crystal; space group; system; theory; remark; result
Heusler Co2MnSn; -; Pt-for-Sn substitution (PtSn), 1 out of 8; r2SCAN+rVV10; -; "DOS near E_F (about ±0.4 eV) 0.466 states/eV per atom; spin polarization around the Fermi energy 0.25 %; net magnetic moment of the simulation cell (spin only) 46.07 μ_B; maximum local spin moment 3.499 μ_B"
AsSc4Te3; Cmmm; Sb-for-As substitution (SbAs), 1 out of 4; r²SCAN; -; DOS near E_F (about ±0.4 eV) 0.596 states/eV per atom
IrSc2; Fd-3m; W-for-Sc substitution (WSc) (6-fold site), 1 out of 16; HSE; -; DOS near E_F (about ±0.4 eV) 0.613 states/eV per atom
BHfIr6Zr; F-43m; -; LAK; -; DOS near E_F (about ±0.4 eV) 0.341 states/eV per atom
AgMgPd2; P4/mmm; Li-for-Pd substitution (LiPd), 1 out of 16; HSE; doubtful: the average over energy may be far from the value at the Fermi level itself, and can even change the other way; DOS near E_F (about ±0.4 eV) 0.218 states/eV per atom
Ge2In3Mg3Ni; P31m; neutral Ge antisite on the Mg site (GeMg), 27 atoms/cell; HSE; -; DOS near E_F (about ±0.4 eV) 0.233 states/eV per atom
LaPd4Se2; P42/mnm; K-for-La substitution (KLa), 1 out of 4; SCAN+rVV10; -; DOS near E_F (about ±0.4 eV) 0.511 states/eV per atom
Al2Pd; Fm-3m; Sn-for-Pd substitution (SnPd), 1 out of 16; r2SCAN+rVV10; doubtful; DOS near E_F (about ±0.4 eV) 0.324 states/eV per atom
BNi6Sn2; Fm-3m; -; LDA; -; DOS near E_F (about ±0.4 eV) 0.599 states/eV per atom
HfZn3Zr2; P4/mmm; neutral O interstitial (O_i), 24 atoms/cell; r²SCAN; -; DOS near E_F (about ±0.4 eV) 0.418 states/eV per atom
ZrAgInSn; Pmmm; -; HSE; -; "DOS near E_F (about ±0.4 eV) 0.323 states/eV per atom; mixing enthalpy with respect to P4/mmm ZrAgIn2 and P4/mmm ZrAgSn2 -24.56 meV per atom"
Au2CaSi2; I4/mmm; neutral Ca vacancy (VCa), 25 atoms/cell; SOGGA; -; DOS near E_F (about ±0.4 eV) 0.355 states/eV per atom